{"compound": "BaAgP", "space_group": "P-6m2", "system": "-4.5% uniaxial strain along [0001]", "method": "M06", "calculated bandgap energy [eV]": 1.4}
{"compound": "Ti₃Ge", "space_group": "Pm-3n", "system": "on the lattice of Ti3Sn", "method": "GGA-PBEsol", "total magnetic moment per atom [μB per atom]": 0.0}